{"compound": "HfCp2Cl2 adsorbed on Ru(0001), with a quarter layer of O in hcp hollows (2×2)", "system": "coverage 0.99 per nm², intact", "method": "r2SCAN+rVV10", "q_ads (Bader, net) [e]": 0.16, "adsorption-induced work function change [eV]": -1.44}
{"compound": "a-SiO2 slab with 4.1 surface OH per nm²", "system": "reaction O-H* + Hf(NMe2)4 → O-Hf(NMe2)3* + HNMe2 (Hf(NMe2)4 = tetrakis(dimethylamido)hafnium) at a full inhibitor layer of pivalic acid (bound by tBuCOOH + OH* → C5H9O2* + H2O; 2.8 per nm²), less one molecule per cell,, 1.45 nm² cell, gas at 10 Pa", "method": "transition-state theory on r2SCAN+rVV10", "remark": "not checked against measurements; from a constrained structure, not a true saddle; one patch of a glass that a learned potential made; the slab has a lower form; the true top may be higher; with estimated vibrations", "Arrhenius activation energy for reaction from the adsorbed state (250 °C) [eV]": 0.33, "log10 of the pre-exponential factor for the reaction from the adsorbed state in s⁻¹ at 250 °C": 9.9, "common logarithm of the forward reaction rate coefficient (per second, from the adsorbed state) at 250 °C": 6.7, "base-10 logarithm of the reverse rate coefficient in s⁻¹ at 250 °C": -0.8, "log10 of the probability of reaction per gas-surface collision at 250 °C": -4.3}
{"compound": "oxygen vacancy near the a-Al2O3/a-In3GaZn2O8 interface", "system": "5.2 Å into the amorphous Al2O3 from interface 1, total charge +1, reaction: H in the O vacancy → the vacancy + H on a nearby anion", "method": "HSE06 + transition-state theory with a kT/h prefactor", "remark": "one path at one site in one model; may include a change elsewhere in the stack; not checked against measurements", "log10 of the ZPE-corrected forward rate constant in s⁻¹ at 125 °C": -30.9, "log10 of the ZPE-corrected forward rate constant in s⁻¹ at 400 °C": -12.8, "zero-point-corrected log10 of the reverse reaction rate in s⁻¹ at 125 °C": -3.5, "zero-point-corrected log10 of the reverse reaction rate in s⁻¹ at 400 °C": 3.4}
{"compound": "the transition state of the gas-phase ligand exchange Ir(acac)(CO)2 + BH3 → IrH(CO)2 + BH2OC(CH3)(CHC(CH3)(O))", "system": "singlet path, step 1 of 2; acac: acetylacetonate", "method": "ωB97X-D3(BJ)", "magnitude of ν_imag [cm^-1]": 118, "Hirshfeld charge of the first reactant fragment [e]": 0.30}